r²SCAN gives a Zn atom (bonded to 4 O; 3.00 Å from the defect) at an O vacancy holding two H (charge +2; as one H on metal and a hydroxyl; the missing O was bonded to 2 In and 2 Zn; nearest metals Zn at 1.9 Å, Zn at 2.0 Å, In at 2.3 Å, In at 2.7 Å and Ga at 3.5 Å) in low-density amorphous structure of InGaZnO₄ at 5.24 grams per cubic centimetre (remark: not checked against measurements; a learned potential made the glass; without the cell's charged background, about 0.2 eV higher per unit of positive charge; with the core hole its sign may differ) a Zn 1s binding energy shift without final-state effects, relative to the Zn average in the defect-free film of 0.31 eV and an initial-state Zn 1s core-level shift (CLS) from the same atom's binding energy in the pristine structure of -0.04 eV.